crystal	space group	method	result
Hf2V2Ru	I4/mmm	DFT (r2SCAN)	nearest neighbours (V–V) 2.70 Å; nearest neighbours (Hf–Ru) 2.79 Å
CsNp$_2$O$_7$	#10	DFT (r2SCAN)	volume 19 Å³ per atom